DFT results

Crystal & Space group & System & Theory & Remark & Surface formation energy [J/m2] & experiment \\
\hline
(11-20)-oriented TlBiSeTe surface & #160 & 4.4 Å thick film & DFT-r2SCAN & doubtful: it includes the strain energy of another functional's geometry & 0.22 & - \\
(100)-oriented ordered Mg₀.₂Zn₀.₈S surface & #82 & 17.1 Å thick film & DFT-PBEsol & - & 1.00 & - \\
(11-20)-oriented CdZn₂Se₃ surface & #156 & 4.2 Å thick film & PET-OMAD-S (machine-learned potential) & - & 0.29 & - \\
(110)-oriented cubic CdTe surface & #216 & 11.6 Å thick film & revPBE & doubtful: it includes the strain energy of another functional's geometry & 0.13 & - \\
(010)-oriented Nb₂Se₃ surface & #11 & 6.9 Å thick film & r²SCAN+D3(BJ)-ATM & - & 1.00 & - \\
Fe2Ni & I4/mmm & (110) surface, 6.9 Å film & DFT-PBEsol & - & 2.77 & - \\
(110)-oriented β-CsCl surface & - & 9.8 Å thick film & PET-OMat-S (machine-learned potential) & - & 0.17 & - \\
In2CS & P3m1 & (11-20) surface, 7.6 Å film & PET-MAD-S 1.6 (machine-learned potential) & - & 0.85 & - \\
(11-20)-oriented RuIr surface & #166 & 5.4 Å thick film & SevenNet-l3i5 (machine-learned potential) & - & 3.16 & - \\
(110)-oriented CaF2-type PtAl₂ surface & - & 12.6 Å thick film & DFT-r2SCAN & doubtful: it includes the strain energy of another functional's geometry & 1.44 & - \\
(110)-oriented zinc-blende GaSb surface & - & 12.8 Å thick film & MACE-MPA-0 (machine-learned potential) & - & 0.43 & - \\
(11-20)-oriented ordered Hg₀.₅Zn₀.₅Se surface & #156 & 8.3 Å thick film & DFT-PBEsol & - & 0.19 & - \\
(100)-oriented InGa₂Al₃Sb₆ surface & #5 & 6.7 Å thick film & DFT-PBE & - & 0.52 & - \\
(100)-oriented HfO₂ surface & #29 & 5.2 Å thick film & DFT-r2SCAN & doubtful: the cells may differ in a second way, such as a distortion that only some of them made, so their differences needn't come from the stated change & 1.47 & - \\
Li4SrN2 & I41/amd & (110) surface, 4.0 Å film & MACE-MPA-0+D3(BJ) (machine-learned potential) & - & 1.65 & - \\
(100)-oriented Ni₂InBi surface & #31 & 6.1 Å thick film & DFT-PBE & - & 0.87 & - \\
(101)-oriented theta-Al₂Cu surface & #140 & 3.8 Å thick film & EAM (force field) & - & 1.30 & - \\
Pt2Mo-type VNi2 & Immm & (001) surface, 15.0 Å film & PET-OMAD-S (machine-learned potential) & - & 2.76 & - \\
(100)-oriented CeFeCoGe₂ surface & #119 & 8.0 Å thick film & DFT-PBEsol & doubtful & 1.85 & - \\
RuNiGe2 & P21/m & (001) surface, 12.6 Å film & DFT-r2SCAN & doubtful: it includes the strain energy of another functional's geometry & 1.66 & - \\
IrS2 & Pa-3 & (001) surface, 5.7 Å film & DFT-PBEsol & - & 0.90 & - \\
(110)-oriented ordered InP₀.₅As₀.₅ surface & #122 & 4.3 Å thick film & PET-OMat-S (machine-learned potential) & - & 0.42 & - \\
(001)-oriented Hf₂TiN₃ surface & #139 & 20.2 Å thick film & PET-OMAD-S (machine-learned potential) & - & 1.15 & - \\
(11-20)-oriented LiCaGaAs₂ surface & #156 & 4.2 Å thick film & DFT-PBEsol & - & 0.60 & - \\
CdHgTe2 & R3m & (11-20) surface, 4.6 Å film & CHGNet 0.3.0 (machine-learned potential) & - & 0.05 & - \\
(11-20)-oriented ordered Sc₀.₅Ga₀.₅N surface & #156 & 5.1 Å thick film & PET-OMat-S (machine-learned potential) & - & 1.42 & - \\
ZrO2 & Pca21 & (100) surface, 7.9 Å film & MACE-MPA-0 (machine-learned potential) & - & 0.92 & ZrO2 (amorphous): mean surface energy = 0.7 J/m² (surface enthalpy, derived from experimental data) \\
SrAg2Sn2 & I4/mmm & (100) surface, 6.9 Å film & DFT (LDA) & - & 0.94 & - \\
(100)-oriented CsCuO surface & #63 & 8.9 Å thick film & MACE-MPA-0+D3(BJ) (machine-learned potential) & - & 0.37 & - \\
MgZnSe2 & P3m1 & (11-20) surface, 8.2 Å film & PET-OMAD-S (machine-learned potential) & - & 0.37 & - \\
(010)-oriented BaCa₂F₆ surface & #71 & 5.8 Å thick film & PET-MAD-S 1.6 (machine-learned potential) & - & 0.85 & - \\
(100)-oriented Cd₃SSe₂ surface & #44 & 8.6 Å thick film & DFT-r2SCAN & - & 0.38 & - \\